Computed values

[DFT-PBEsol] BaCuPS4 (I-4): single-crystal elastic constant C33 = 32.80 GPa, single-crystal elastic constant C44 = 9.35 GPa, ν_H = 0.358, polycrystalline longitudinal sound velocity = 3.853 km s⁻¹, transverse sound velocity v_t of the polycrystalline aggregate = 1.811 km s⁻¹, Debye temperature from elastic constants = 207.1 K
[DFT-PBEsol] MgFeCr4O8 (Imm2), neutral point defect V_Cr (site 2 of 2), 28-site supercell: mean outward displacement of first-shell atoms from the defect site = 0.181 Å, maximum change in position of a host atom = 0.234 Å
[DFT (LDA)] TiRu4Si2Ge (Pmmm) (remark: doubtful: it includes the strain energy of another functional's geometry): mixing energy relative to TiRu4Si3 and TiRu4Ge3 in the Pmmm structure = 10.30 meV per atom
[r2SCAN-L] Cu4Si (I4/m): DOS within ~0.4 eV of E_F = 0.260 states/eV per atom
[hybrid DFT (HSE06)] ZrTa5Mo6(0 0 1) (Immm), d_slab = 6.8 Å: DOS within ~0.2 eV of E_F = 0.798 states/eV per atom
[PET-OMat-S (machine-learned potential)] Pt3Al (I4/mcm), Si substituting for Al, 1 in 8: substitutional energy = 0.97 eV
[DFT (r2SCAN)] Cd4SeSPo2 (I-4): electron band mass = 0.04 m0
[DFT-PBEsol] Ba2Mg3AlGe4 (P-4m2), point defect As_Ge (site 1 of 3), doped with 25% arsenic: DOS within ~0.4 eV of E_F = 0.235 states/eV per atom
[MACE-MPA-0 (machine-learned potential)] La2PdAs2 (P63/mmc), neutral As-on-Pd antisite, 30-atom cell, from the pure elements: formation energy E_f = 1.13 eV
[hybrid DFT (HSE06)] Ti3Ir2NiAl3 (P-62m), neutral point defect V_Ti, 27-atom supercell, referenced to the pure elements (remark: doubtful: it includes the strain energy of another functional's geometry): formation energy E_f = 4.04 eV
[DFT (r2SCAN)] LiSb3O8 (P21/c), Zn substituting for Li, 1 in 4: lattice constant a = 5.656 Å, cell length b = 4.733 Å, c lattice constant = 10.39 Å, mean distance between the dopant and its 6 nearest neighbours = 2.093 Å, ΔV_atom/V_atom = 1.648 %
[DFT (r2SCAN)] Ba2MgAs2 (Ibam), point defect Se_As, 1 in every 12 substituted: lattice constant a = 7.164 Å, cell length b = 13.46 Å, c lattice constant = 6.643 Å, mean distance between the dopant and its 2 nearest neighbours = 2.749 Å, ΔV_atom/V_atom = -0.385 %
[hybrid DFT (HSE06)] layered perovskite SRO214, point defect K_Sr, 1 in every 10 substituted: substitutional energy = 3.37 eV
[DFT-PBEsol] RhNbO4(0 0 1) (P2/c), d_slab = 10.2 Å: electron affinity = 5.66 eV
[r2SCAN+SOC] Ca2Pt3InAl4 (P-4m2), neutral point defect Ca_i, 30-atom supercell, referenced to the pure elements (remark: doubtful: it includes the strain energy of another functional's geometry): formation energy E_f = 2.45 eV
[DFT (r2SCAN)] Fe3Co2Ni3 (P3m1), Mn substituting for Fe (site 1 of 3), 16.7% Mn: DOS within ~0.4 eV of E_F = 0.906 states/eV per atom, degree of spin polarisation around E_F = -69.00 %, net magnetic moment of the simulation cell (spin only) = 29.27 μ_B, max. atomic spin moment m_s = 3.452 μ_B
[AM05] Cs2PtP2 (C2/c), Se substituting for P, 1 in 12: net magnetic moment of the simulation cell (spin only) = 0.999 μ_B, max. atomic spin moment m_s = 0.230 μ_B
[TPSSh] Pb3CdSn2S6 (P-1), neutral point defect Cd_Sn, 36-site supercell (remark: doubtful: the k-points may have missed a band edge, or a crossing of bands): computed largest E_g near the Fermi energy = 0.807 eV, computed energy gap between occupied and unoccupied states = 0.807 eV
[hybrid DFT (HSE06)] β-UCdO4(0 1 0), d_slab = 14.1 Å: surface formation energy = 0.34 J m-2
[DFT (r2SCAN)] NaCuBrI(11-20) (P3m1), d_slab = 6.5 Å: IP = 5.51 eV
[DFT (LDA)] Mg4Ag5Bi (P4/mmm) (remark: doubtful: it includes the strain energy of another functional's geometry): ΔE_f = -0.17 eV atom⁻¹
[mBEEF] BaHAt(1 0 0) (P4/nmm), d_slab = 11.8 Å: electron affinity = 1.61 eV
[r2SCAN+rVV10+SOC] Hf3Ti2W3C4 (P3m1), neutral point defect Ti_W (site 1 of 3), 48-atom supercell, referenced to the pure elements (remark: doubtful: it includes the strain energy of another functional's geometry): formation energy E_f = -2.42 eV
[DFT-PBEsol] Sr2SiO4 (distrontium silicate) (Fddd), (0 1 0) face, d_slab = 10.2 Å: IP = 4.91 eV
[DFT (r2SCAN)] LaPt2Ge (Cmcm), (100) surface, 10.2 Å film: work function φ = 3.64 eV
[DFT-PBEsol] RhPt2Pd8 (C2/m): computed energy band gap = 0.00 eV
[hybrid DFT (HSE06)] InGa6P5As2 (R3m): computed largest E_g near the Fermi energy = 1.258 eV, computed energy gap between occupied and unoccupied states = 1.258 eV
[DFT (r2SCAN)] δ′-dititanium nitride, point defect Al_Ti, doped with 25% aluminum: DOS within ~0.4 eV of E_F = 0.438 states/eV per atom
[hybrid DFT (HSE06)] CoPtZn2 (Fm-3m), (110) surface, 4.2 Å film: magnetic moment per atom = 0.50 μB/atom
[r2SCAN+rVV10] CoSeS (P3m1): DOS within ~0.2 eV of E_F = 0.580 states/eV per atom, average Fermi velocity = 4.194 10⁵ m/s
[DFT (LDA)] Sr2N2Cl (C2/c), (010) surface, 4.1 Å film (remark: doubtful): work function φ = 1.43 eV
[DFT (r2SCAN)] Ti6ZnAl (Pm-3): lattice constant a = 5.072 Å, crystal density = 4.830 g/cc, mean nearest-neighbour (NN) spacing = 2.595 Å, average distance between Al and its 12 nearest neighbours = 2.840 Å